First-principles data

* ordered Ga0.75Al0.25N (space group P-43m): r2SCAN shifted to the HSE06 gap direct absorption onset at α = 10 μm⁻¹ 4.51 eV, optical absorption coefficient for vertical transitions at a wavelength of 589 nm 0.00 per μm, ideal PCE at 0.5 μm absorber thickness (direct transitions only) 0.7 %